{"formula": "the reaction C2H4* → 2 CH2* on Al-terminated NiAl(100)", "xc": "rev-vdW-DF2", "length of the breaking C-C bond at the TS [angstrom]": 2.31, "absolute value of the transition-state imaginary frequency, frozen slab [1/cm]": 404, "net atomic Bader charges summed over the adsorbate in the transition state [e]": -1.97, "ZPE correction to the forward barrier [eV]": -0.11}
{"formula": "GeSe2 with an amorphous structure", "case": "reaction Ge-Se + HBr → Ge-Br + H-Se of one molecule with one Ge-Se bond, one bond chosen for product stability, 2.44 Å long, coordination 2 Se at the attacked Ge and 2 Ge at the leaving Se, angle at that Se 94°", "xc": "r2SCAN+rVV10", "remark": "this method missed its lab check on reaction energies; a learned potential made the glass", "ΔG_rxn (25 °C, each gas at 1 bar) [eV]": 0.25, "ΔG_rxn (400 °C, each gas at 1 bar) [eV]": 0.78, "ΔG_rxn (900 °C, each gas at 1 bar) [eV]": 1.45}
{"formula": "amorphous As2Se3", "case": "reaction As-Se + NH3 → As-NH2 + H-Se of one molecule with one As-Se bond, at one 2.41 Å bond picked as typical, with the attacked As bonded to 3 Se, and the leaving Se to 2 As at an angle of 94° to the bond", "xc": "r2SCAN+rVV10", "remark": "a learned potential made the glass", "ZPE-corrected minus uncorrected reaction energy (both measured from the free gas and the empty glass) [eV]": -0.03}
{"formula": "the gas-phase dissociative ionization e⁻ + Co(CO)2(NO)(py) → Co(CO)2(py)⁺ + NO + 2 e⁻", "case": "py: pyridine", "xc": "r2SCAN-D4//ωB97X-D3(BJ)", "remark": "not checked against measurements", "thermochemical threshold Eth(0 K) [eV]": 8.64}
{"formula": "the aqueous cleavage of the Si-N bond of SiF3-N(CH3)SiH3 (a cluster model of SiCN) by HF with H3O⁺", "case": "3 further explicit waters, etchant at 1 mol/L, its parts already together, associative path", "xc": "ωB97M-V/SMD//B3LYP-D4", "remark": "this method missed its lab check", "G(reactant complex) − G(separated reactants) at 25 °C [kJ mol⁻¹]": 34.7, "first transition-state free energy with respect to infinitely separated reactants (silicon–fluorine bond formation and hydrogen transfer, 25 °C) [kJ mol⁻¹]": 49.2, "ΔG for forming the first intermediate, an adduct, from the separate reactants at 25 °C [kJ mol⁻¹]": 28.3, "Gibbs free energy of the second intermediate (adduct) relative to the separated reactants at 25 °C [kJ mol⁻¹]": -32.9, "relative Gibbs energy of the post-reaction complex (25 °C, separated reactants as zero) [kJ mol⁻¹]": -80.6}
{"formula": "amorphous InGaZnO4 of low density (5.53 g/cm³)", "case": "In atom (bonded to 6 O; 3.21 Å from the defect) at an O vacancy with one H 2.2 Å away (charge -1; as H on metal; the missing O was bonded to 2 In and 1 Ga; the metals nearest to the vacant site are In at 1.4 Å, In at 1.9 Å, Ga at 2.9 Å, Zn at 3.0 Å and Ga at 3.1 Å)", "xc": "HSE06 on r2SCAN geometries", "remark": "such values missed their lab check, which had only other elements; a learned potential made the glass; it may ionize in a larger cell; metals trap two of the electrons, and in HSE06 such forms are almost never as stable as charge +1", "¹¹⁵In quadrupolar coupling constant C_Q [MHz]": 279}
{"formula": "C on Si's site with added H near the interface of nitrided SiO2 on 4H-SiC(11-20)", "case": "interface 1, depth 6.8 Å on the 4H-SiC side", "xc": "HISS", "remark": "one site in one model; the passivant doesn't stay bonded at the defect; not checked against measurements", "energy gain on capture of a free H atom (positive if bound) without change of the charge state 0 [eV]": 1.58, "energy required to remove the bound H as a free atom when the Fermi level lies at the 4H-SiC valence band maximum (VBM) [eV]": 3.27, "BE w.r.t. free H atom (positive = bound, midgap EF in 4H-SiC) [eV]": 1.58}
{"formula": "amorphous SiO2 of ordinary density, built by bond switching", "case": "reaction Si-O + HCl → Si-Cl + H-O of one molecule with one Si-O bond, at one 1.64 Å bond picked for a low transition state, with the attacked Si bonded to 4 O, and the leaving O to 2 Si at an angle of 113° to the bond", "xc": "transition-state theory on r2SCAN+rVV10", "remark": "not checked against measurements; the glass is a bond-switching model; rough, as the saddle's unstable mode wasn't resolved; no tunnelling or back reaction", "log10 of the frequency factor in s⁻¹ at 25 °C, zero-point term included": 12.1, "log10 of the first-order rate constant in s⁻¹ at 400 °C for a molecule adjacent to the bond": 4.3, "common logarithm of the rate per bond in s⁻¹ at sorption equilibrium with 1 bar of gas at 400 °C": -0.4, "log10 of the frequency factor in s⁻¹ at 400 °C, zero-point term included": 12.0, "log10 of the first-order rate constant in s⁻¹ at 900 °C for a molecule adjacent to the bond": 7.5, "common logarithm of the rate per bond in s⁻¹ at sorption equilibrium with 1 bar of gas at 900 °C": 2.1}
{"formula": "reaction [Co(C3H2O4)(H2O)4]⁺(aq) ⇌ [Co(C3H2O4)(OH)(H2O)3](aq) + H⁺(aq)", "case": "ligand, in any protonation state: malonate", "xc": "PBE0-D3(BJ)/SMD//B3LYP-D4 with 12 explicit outer waters", "remark": "the same calculation in ωB97M-V/SMD missed its lab check; the method's mean absolute error on like measurements is 2.2 log units; a structure keeps a stray imaginary mode", "pK_a at 25 °C": 5.2}
{"formula": "an extra Ag atom in amorphous Ga2O3", "case": "mean over cells' lowest sites", "xc": "DD-PBE0 on r2SCAN geometries", "remark": "not checked against measurements; a learned potential made the glass", "trap level Et − Ev (2+/+) [eV]": 1.52}
{"formula": "V_O in a-In-Ga-Zn-O (In:Ga:Zn = 5:1:6)", "case": "structure 2, 162 atoms per cell", "xc": "HSE06 (relaxed in HSE06) + transition-state theory with r2SCAN prefactors", "remark": "a learned potential made the glass; not checked against measurements; corrected for the glass's own relaxation", "log₁₀ Dq (cm² s⁻¹), q = +2, at 100 °C": -20.1, "log₁₀ Dq (cm² s⁻¹), q = +2, at 200 °C": -15.8, "log₁₀ Dq (cm² s⁻¹), q = +2, at 300 °C": -13.1}
{"formula": "interstitial B at the coincidence interface of tetragonal MoSi2(110) with β-Si3N4(0001)", "case": "one solute atom per 0.53 nm², matched at 3:1 surface cells, rotated by 29.9°, Si3N4 strained by 3.1% and 2.8%", "xc": "r²SCAN", "remark": "this method missed its lab check; an idealized interface, with no sites tried inside the Si3N4; the fracture surfaces are metastable; may not be fully relaxed; holds only for this coverage, as the guest rebuilds the face; includes a transfer of charge that parted faces wouldn't have", "Rice-Wang change in work of separation per solute atom, solute on the Si3N4 fracture surface (negative if embrittling) [eV]": -0.32, "W_sep(segregated) − W_sep(clean) per unit area, solute on the Si3N4 fracture surface [J m-2]": -0.10}
{"formula": "Si-N bond breaking in silicon nitride (modeled by the cluster Si(NH2)(OH)2-NHSiH3) by an aqueous etchant of HF plus HCl", "case": "3 additional explicit water molecules, 1 M preassociated etchant, associative pathway", "xc": "r2SCAN-D4/SMD//B3LYP-D4", "remark": "this method missed its lab check; probably overstates the barrier, as another protonated group would leave first; rough, as its top isn't a saddle; ωB97M-V's Si-N barriers are far below those from measured etch rates", "Gibbs energy of activation at 25 °C taken as the largest increase from the reactants or any preceding minimum [kJ mol⁻¹]": 19.3, "lg(k/s⁻¹) per bond from Eyring theory at 25 °C and c(preassociated etchant) = 1 mol/L": 9.4}
{"formula": "(CH3)2NNH2* dissociation to CH3N(CH2)NH2* and H* on the Ir(111) surface at a Cp precoverage of 1.9 nm⁻²", "case": "surface cell area 1.61 nm²", "xc": "optB88-vdW//rev-vdW-DF2", "remark": "the same calculation in rev-vdW-DF2 missed its lab check on clean surfaces' barriers; the layer has a lower arrangement that the search missed", "barrier height from the adsorbed reactant to the transition state [eV]": 0.89}
{"formula": "orthorhombic iridium monosilicide", "sg": "No. 62", "case": "isolated [100] nanowire with a diameter of 0.81 nm, made, wire stoichiometry Ir10Si10, 20 atoms in the 1D unit cell, temperature 300 K, axial current flow", "xc": "PBEsol + non-self-consistent spin-orbit coupling on rescaled r2SCAN geometries", "remark": "not checked against measurements; partly reconstructed from the ideal cut", "Sharvin conductance [G₀]": 1.35, "ballistic conductance normalised to cross-sectional area [×10¹⁵ S/m²]": 0.206, "ballistic conductance per unit area relative to bulk": 1.07, "CRTA conductivity divided by the bulk value at identical τ": 0.947}
{"formula": "bare Si(100)-p(2×2) surface with asymmetric dimers", "case": "one impact of a neutral 25 eV Ar atom, θ = 75°, impact parameters 1.56 Å to the topmost Si and 1.55 Å to Si at 0.7 Å below the top, T = 0 K, depth z positive into the slab from the highest host atom, z < 0 above it", "xc": "r2SCAN molecular dynamics", "remark": "one trajectory, not a mean", "projectile depth d(t = 180.9 fs) [angstrom]": -3.94}
{"formula": "tetragonal iridium oxide", "sg": "No. 136", "case": "vacancy-mediated rhodium diffusion, Ir-site substitutional–vacancy pair, vacancy also on the Ir site", "xc": "PBEsol on r2SCAN geometries", "remark": "not checked against measurements; activation energies built on it missed their lab check", "migration energy along [1-10] [eV]": 4.51, "upper bound on the migration barrier within the (001) plane [eV]": 4.63, "upper-bound activation energy for migration in three dimensions [eV]": 4.75, "peak energy of the highest impurity–vacancy exchange step, measured from the most strongly bound impurity–vacancy pair [eV]": 4.10}
{"formula": "cubic aluminum antimonide", "sg": "No. 216", "case": "fully relaxed (111)[11-2] shear deformation", "xc": "r²SCAN", "separation of the aluminum–antimony neighbours most extended by the load when sheared to 38.5% strain [angstrom]": 2.745, "separation of the aluminum–antimony neighbours most extended by the load when sheared to 42% strain [angstrom]": 2.752, "separation of the aluminum–antimony neighbours most extended by the load when sheared to 45.5% strain [angstrom]": 2.758}
{"formula": "tin diffusion along the CSL heterointerface of Cu(111) and O-terminated low-quartz SiO2(0001)", "case": "commensurate 4:1 interface supercell, rotated 0°, SiO2 strained 2.8%/2.8%", "xc": "r²SCAN", "remark": "this method missed its lab check; an idealized interface", "segregation energy from the energetically most favorable site in bulk copper (negative if exothermic) [eV]": -0.71}
{"formula": "reaction Ti(C6H6)2(gas) + 3 SiH2Cl2(gas) ⟶ TiSi(solid) + 2 C6H6(gas) + 2 SiHCl3(gas) + 2 H2(gas)", "xc": "CCSD(T) with measured sublimation enthalpies and rev-vdW-DF2's formation energy of the solid", "ΔH_298K for the reaction [eV]": -1.70}
{"formula": "amorphous oxide of Ga and Zn in the atomic ratio 1:1", "case": "O atom (neighbours Ga at 1.88 Å (which has 4 O), Zn at 1.93 Å (4 O), Ga at 1.96 Å (5 O)), defect-free, melt-quenched sample 1, broadened by 1 eV, energy scale aligned to the experimental peak of ZnO", "xc": "r2SCAN with a full core hole", "remark": "such values missed their lab check; a learned potential made the glass", "photon energy at which the O K-edge absorption cross section first reaches 0.25 Mb [eV]": 532.29, "intensity-weighted mean energy of the O K-edge absorption (528–548 eV) [eV]": 538.76, "location of the 1st of 4 maxima in the O K-edge absorption cross-section [eV]": 534.0, "O K-edge absorption peak energy (2nd of 4 peaks) [eV]": 535.9, "O K-edge XANES peak position (peak 3 of 4) [eV]": 540.6, "O K-edge XANES peak energy (peak 4 of 4) [eV]": 546.8}
{"formula": "rhombohedral lanthanum aluminate", "sg": "No. 167", "case": "vacancy-nitrogen pair (Vac_La–N_O), charge state +2", "xc": "r²SCAN", "Bader charge of one O atom 1.9 Å from the defect center [e]": -0.86, "Bader charge of one O atom 2.3 Å from the defect center [e]": -0.84, "mean Bader charge on 2 O atoms at 2.5 Å from the defect centre [e]": -1.56, "Bader charge of one O atom 2.8 Å from the defect center [e]": -1.56, "Bader charge of one Al atom 2.8 Å from the defect center [e]": 2.48, "Bader charge of one Al atom 3.0 Å from the defect center [e]": 2.48}
{"formula": "θ-Al2O3", "sg": "C2/m", "case": "N on O's site next to Si on Al's site, charge +1, at a 3-fold site of O, C1 symmetry, atom: the defect's Si, with 3 O and 1 N as neighbours", "xc": "r²SCAN", "on-site force constant along the stiffest axis (all other atoms fixed) [eV/Å²]": 45.3, "on-site IFC (intermediate axis, other atoms fixed) [eV/Å²]": 42.8, "lowest eigenvalue of the single-atom Hessian (all other atoms frozen) [eV/Å²]": 36.0}
{"formula": "gas-phase abstraction Cu(hfac)(cod) + OH → Cu(cyclo[CH2CH2CHCHCH2CHCHCH])(hfac) + H2O", "case": "cod: 1,5-cyclooctadiene, hfac: hexafluoroacetylacetonate", "xc": "ωB97X-D3(BJ)", "charge on Cu in the first product from Hirshfeld population analysis [e]": 0.44, "length of the newly formed O–H bond in the second product [angstrom]": 0.96, "second-product Mayer bond order for the newly created O–H bond": 1.00, "net charge on O in the second product from Hirshfeld population analysis [e]": -0.33}
{"formula": "the reaction Ru(PhEt)(chd)* → Ru(PhEt)* + chd* on Ru(10-15) precovered with 11.8 H per nm²", "case": "1.69 nm² cell, PhEt: ethylbenzene, chd: 1,3-cyclohexadiene", "xc": "harmonic transition-state theory on rev-vdW-DF2", "remark": "this method missed its lab check on clean surfaces' barriers; the barrier may be far too high, as the top wasn't joined to the reactant; any barrier to entering the layer is left out; no saddle, as the path falls straight to the products; may be too fast, as any rise to the separated fragments isn't counted", "log10 of the reactive sticking coefficient at 300 °C, neglecting site blocking by the layer": 0.0}
{"formula": "lone N atom on free-standing 2D h-BN with a 6-atom ring vacancy, the pore rim of 6 atoms each carrying one H", "case": "at the maximum of the minimum-energy path through the sheet", "xc": "r2SCAN+rVV10", "remark": "changing places with one of the sheet's atoms may be far easier", "guest harmonic frequency ω (highest mode, sheet held rigid) [1/cm]": 236, "2nd highest harmonic wavenumber of the guest with the sheet frozen [1/cm]": 215, "harmonic vibrational frequency of the guest, 3rd highest, sheet atoms fixed, negative = imaginary [1/cm]": -167}
{"formula": "HfSiO4", "sg": "I41/amd", "case": "F on O's site, net spin 1 μB at charge 0 and 0 μB at charge -1", "xc": "HSE06", "remark": "one charge is never the lowest (negative U); such barriers missed their lab check, and real ones can be far lower", "electron capture barrier Eb (classical, CCD, initial charge state q = 0) [eV]": 0.06, "ΔEb for e⁻ capture (Marcus), initial charge state 0 [eV]": 0.05, "Eb,p (classical, CC diagram, q = -1 before capture) [eV]": 1.83, "Marcus barrier for hole capture in charge state -1 [eV]": 1.09}
{"formula": "amorphous In-Ga oxide (In:Ga = 3:1)", "case": "In atom (bonded to 6 O; 3.40 Å from the defect) at interstitial H (charge +1; as a hydroxyl; nearest metals Ga at 2.4 Å, In at 2.6 Å, In at 2.7 Å, In at 3.4 Å and In at 3.6 Å)", "xc": "HSE06 on r2SCAN geometries", "remark": "such values missed their lab check, which had only other elements; a learned potential made the glass", "¹¹⁵In quadrupolar coupling constant C_Q [MHz]": -199}
{"formula": "isolated Au adatom on the clean, W-terminated WC(0001) surface", "xc": "rev-vdW-DF2", "remark": "the same calculation in r2SCAN+rVV10 missed its lab check on barriers", "adatom migration barrier for hopping in the most favorable direction [eV]": 0.252}
{"formula": "[Ru(C6H4O2)3]³⁻(aq)", "case": "octahedral, doublet, ligand bound by 6 phenolic O; ligand, in any protonation state: catecholate", "xc": "B3LYP-D4/C-PCM with no outer waters", "maximum harmonic frequency ω_max [1/cm]": 3184}
{"formula": "hydroxylated (-111) face of monoclinic-phase HfO2 with singly coordinated OH at 2.3 nm⁻² and bridging OH at 2.3 nm⁻²", "case": "band of the symmetric C-H stretch of CH2 bonded to two C (one mode per cell) at the reacting site after the step O-H* + Ru(EtCp)(dmpd) → O-Ru(EtCp)* + Hdmpd (dmpd = 2,4-dimethylpentadienyl), cell area 1.3 nm²", "xc": "r2SCAN+rVV10", "remark": "the product may have lower forms", "mean length of the bonds involved in the stretch [angstrom]": 1.098, "Cartesian spring constant between the bonded atoms along the internuclear axis [eV/Å²]": 28.4}
{"formula": "gaseous CBrI2", "case": "name: bromodiiodomethyl radical", "xc": "binary-encounter-Bethe (BEB) theory on G0W0 levels//ωB97X-D3(BJ)", "remark": "not checked against measurements", "electron energy E_max at peak ionization cross section [eV]": 57}